Calculated properties

Crystal  Case  Theory  Remark  Result
BCl3 adsorbed on amorphous InGaZnO4 with 6.9 OH per nm²  coverage 0.86 per nm², intact  rev-vdW-DF2//r2SCAN+rVV10  not checked against measurements; one small patch, and a learned potential made the glass; the surface is metastable, as it has a lower form; a bond of the surface opens  adsorption energy (negative if bound) -2.04 eV
adsorbed ClF3 on a bare monoclinic HfO2 (-111) surface  adsorbed as the whole molecule, 0.76 per square nanometre  HSE06-D3//r2SCAN+rVV10  not checked against measurements; at best metastable, as a reacted form is lower in r2SCAN+rVV10  adsorption energy (negative if bound) -1.47 eV
XeF2 adsorbed on hydroxylated anatase TiO2(001), with 4.7 terminal OH per nm²  coverage 0.78 per nm², intact  r2SCAN+rVV10  not checked against measurements; the real surface's reconstruction is left out; at best metastable, as a reacted form is lower in r2SCAN+rVV10  adsorption energy (negative if bound) -0.59 eV
As(OEt)3 adsorbed on α-cristobalite SiO2(101) with 4.9 single silanols per nm²  adsorbed as the whole molecule, 0.61 per square nanometre  rev-vdW-DF2//r2SCAN+rVV10  the same calculation in r2SCAN+rVV10 missed its lab check  adsorption energy (negative if bound) -1.06 eV
Ru(EtCp)2 adsorbed on Mo(110), with half a layer of O in threefold hollows (2×1)  adsorbed as the whole molecule, 0.89 per square nanometre  r2SCAN+rVV10  not checked against measurements  adsorption energy (negative if bound) -1.11 eV
SiF3I adsorbed at the (011) face of IrSi with Si termination (axis convention b < a < c)  -  r2SCAN+rVV10//rev-vdW-DF2  the same calculation in rev-vdW-DF2 missed its lab check  adsorption energy E_ads (negative = bound) -0.51 eV; ΔE_f [HF(g)/SiH4(g)/HI(g)/H2(g) reference] -5.24 eV
SiF2 adsorbed on the Si-terminated CoSi2(111) surface  -  r2SCAN+rVV10//rev-vdW-DF2  the same calculation in rev-vdW-DF2 missed its lab check  adsorption energy E_ads (negative = bound) -2.57 eV; formation energy referenced to gas-phase HF, SiH4 and H2 -3.43 eV
CH2CO adsorbed on CO-precovered Ir(111) with 7.8 CO per nm²  slab cell with a surface area of 1.03 nm²  rev-vdW-DF2  this method missed its lab check on clean surfaces; the layer rearranges into a higher form than its reference, and a lower one may exist  adsorption energy E_ads (negative = bound) -1.13 eV; adsorption energy penalty vs. the clean surface (positive = weaker binding) 0.71 eV
SiHCl3 adsorbed on RhSi(011) (MnP type, b < a < c setting) with Si termination  -  optB88-vdW//rev-vdW-DF2  the same calculation in rev-vdW-DF2 missed its lab check  adsorption energy E_ads (negative = bound) -0.58 eV; formation energy referenced to gas-phase HCl, SiH4 and H2 -3.08 eV
CH3Cl adsorbed on Al/Sc-terminated Al3Sc(111)  -  RPBE//rev-vdW-DF2  the same calculation in rev-vdW-DF2 missed its lab check  adsorption energy E_ads (negative = bound) -0.10 eV; formation energy referenced to gas-phase CH4, HCl and H2 0.83 eV
Al(CH3CH(CH2)CH3)2Cl on the Al termination of Al3Ti(110)  -  optB88-vdW//rev-vdW-DF2  the same calculation in rev-vdW-DF2 missed its lab check; some starts fell apart, so it may be short-lived  adsorption energy E_ads (negative = bound) -1.49 eV; formation energy referenced to solid Al and gas-phase CH4, HCl and H2 2.28 eV
CpH adsorbed on Si-terminated hexagonal MoSi2(10-11)  -  RPBE//rev-vdW-DF2  the same calculation in rev-vdW-DF2 missed its lab check  adsorption energy E_ads (negative = bound) -0.42 eV; reaction energy of formation from gaseous CH4 and gaseous H2 6.08 eV
Ni(tmeda)Cl2 adsorbed on Al/Ni-terminated NiAl(110) precovered with 6.1 Cl per nm²  1.64 nm² cell, tmeda: tetramethylethylenediamine  rev-vdW-DF2  this method missed its lab check on clean surfaces; the search may have missed a lower arrangement of the layer  adsorption energy E_ads (negative = bound) -1.84 eV; adsorption energy penalty vs. the clean surface (positive = weaker binding) -0.22 eV
Co(CO)3(NO) on Si0.5Ge0.5(100)-(2×1):H, one H on every dimer atom  adsorbed as the whole molecule, 0.82 per square nanometre  r2SCAN+rVV10  not checked against measurements; one random arrangement of the alloy  adsorption energy (negative if bound) -0.34 eV
AsMe3 adsorbed on hydroxylated α-Al2O3(0001), with 15.3 bridging OH per nm²  adsorbed as the whole molecule, 0.73 per square nanometre  RPBE-D3//r2SCAN+rVV10  not checked against measurements  adsorption energy (negative if bound) -0.54 eV
atomic I adsorbed on Ru/Si-terminated CsCl-type RuSi(110) precovered with 2.9 Me-amd per nm²  1.7 nm² cell, Me-amd: N,N'-dimethylacetamidinate  optB88-vdW//rev-vdW-DF2  the same calculation in rev-vdW-DF2 missed its lab check on clean surfaces; the layer rearranges into a higher form than its reference, and a lower one may exist  adsorption energy E_ads (negative = bound) -2.69 eV